When a (100)-oriented surface of Zr2Au [No. 139] (9.9-Å-thick slab) is calculated with rev-vdW-DF2, the density of states within about 0.2 eV of the Fermi level is 1.002 states/eV per atom. We ran r2SCAN on a (111)-oriented surface of CaF2-type NiSi2 (12.4-Å-thick slab) and found that its density of states within about 0.2 eV of the Fermi level is 0.267 states/eV per atom. We ran RPBE on a (001)-cut slab of WSi2 (~12 Å thick, outermost Si replaced by As) and found that its density of states within about 0.2 eV of the Fermi level is 0.684 states/eV per atom. When a (110)-oriented surface of Ti2HfCN2 [No. 139] (4.4-Å-thick slab) is calculated with PBEsol, the density of states within about 0.2 eV of the Fermi level is 0.467 states/eV per atom. When a (11-20)-oriented surface of HfMoN2 [No. 187] (5.5-Å-thick slab) is calculated with LDA, the density of states within about 0.2 eV of the Fermi level is 0.259 states/eV per atom. We ran LDA on an atomically thin sheet of In2AsBi [No. 99] (1 layer thick) and found that its density of states within about 0.2 eV of the Fermi level is 0.298 states/eV per atom. We ran PBE on a (010)-oriented surface of Ru2PSb [No. 31] (12.9-Å-thick slab) and found that its density of states within about 0.2 eV of the Fermi level is 0.736 states/eV per atom. When a (001)-oriented surface of fcc Ru (5.6-Å-thick slab) is calculated with r2SCAN, the density of states within about 0.2 eV of the Fermi level is 1.584 states/eV per atom. We ran PBE on a (101)-oriented surface of CuAl2-type Ta2Ni [No. 140] (7.7-Å-thick slab) and found that its density of states within about 0.2 eV of the Fermi level is 1.194 states/eV per atom. We ran PBE on a (110)-oriented surface of ZrTiN2 [No. 123] (8.9-Å-thick slab) and found that its density of states within about 0.2 eV of the Fermi level is 0.502 states/eV per atom. We ran PBE on a (100)-oriented surface of YCuAs2 [No. 129] (7.7-Å-thick slab) and found that its density of states within about 0.2 eV of the Fermi level is 0.320 states/eV per atom. We ran PBEsol on a (111)-oriented surface of L12 LaPd3 [No. 221] (7.2-Å-thick slab) and found that its density of states within about 0.2 eV of the Fermi level is 0.462 states/eV per atom. When MoOS [Cmmm] is calculated with PBE, the density of states within about 0.2 eV of the Fermi level is 0.496 states/eV per atom. We ran PBEsol on a (0001)-oriented surface of Mo3Sn [No. 194] (9.3-Å-thick slab) and found that its density of states within about 0.2 eV of the Fermi level is 0.483 states/eV per atom. We ran PBEsol on a (110)-oriented surface of NaLiO4 [No. 10] (5.1-Å-thick slab) and found that its density of states within about 0.2 eV of the Fermi level is 1.002 states/eV per atom. We ran PBEsol on the (010) surface of PtPd2Ni3Si3 [Amm2] (15.9 Å film) and found that its density of states within about 0.2 eV of the Fermi level is 0.299 states/eV per atom.